DFT results

Crystal, Symmetry, System, Functional, Remark, Calculated widest gap near the Fermi level [eV], Calculated gap between filled and empty levels [eV], Net spin moment of the cell [μB], Largest spin moment on one atom [μB]
monoclinic ordered K0.5Na0.5RuO3, C2/c, "substitutional Sr impurity at the K site, 1 in 4", revPBE0, not the ground state, 1.872, 1.872, 7, 0.513